LDA gives a (100) slab of ordered Ga$_{0.5}$Al$_{0.5}$N (P$\bar{4}$m2, no. 115) (11.0 Å slab) an ionization potential of 5.90 eV.
SevenNet-0 (machine-learned potential) predicts that a neutral In-on-As antisite in In2PAs (P-4m2) (32-atom cell, from the pure elements) has a formation energy of 1.49 eV.
PBEsol predicts that the (110) surface of WNi (P4/mmm) (5.6 Å film) has a surface energy of 3.24 J/m2.
GFN1-xTB (tight binding) gives PbGe$_2$Si$_9$C$_{12}$ (P3m1, no. 156) a bulk modulus of 191 GPa.
r2SCAN+rVV10 predicts that stishovite (silicon dioxide) (P4$_2$/mnm, no. 136) (remark: doubtful: it includes the strain energy of another functional's geometry) has a formation energy of -3.00 eV/atom. Measurements on it find a formation enthalpy of -874.4 kJ/mol (stishovite, 298 K).
PBE0@PBE predicts that Sb$_2$Se$_2$Te (R3m, no. 160) (remark: doubtful: the step to a band edge, which was taken from another method's bands, may not hold here) has a calculated band gap of 0.66 eV.
PET-MAD-S 1.6 (machine-learned potential) predicts that a neutral Ge vacancy (V$_\text{Ge}$) in Cu$_2$Sr$_2$SiGe (Pmm2, no. 25) (supercell size: 24 atoms, reference: pure elements) has a formation energy of 1.69 eV.
r2SCAN gives Pt substituting for Cu in LiBeIrCu (F-43m) (1 in 8) a density of states within about 0.4 eV of the Fermi level of 0.280 states/eV per atom.